DFT results

crystal & space group & theory & result & observed \\
\hline
rhombohedral In3GaAlP5 & R3m & HSE & computed Eg (direct) 1.542 eV; directionally averaged hole effective mass (harmonic mean) 0.249 m_e & - \\
zinc blende ZnS & F-43m & HISS & computed Eg (direct) 3.930 eV & band gap = 3.68 eV (cubic, 298 K) \\